1. Ca₈Co [Fm3̄m]: HISS volume 39.6 Å³/atom